{"formula": "IrSSb", "sg": "Pca21, #29", "xc": "r2SCAN shifted to the HSE06 gap", "refractive index at long wavelengths": 3.61, "electronic permittivity": 13.0, "refractive index at 589 nm": 4.17, "birefringence at long wavelengths": 0.010, "birefringence at 589 nm": 0.025, "onset of direct absorption at 1 per μm [eV]": 2.34}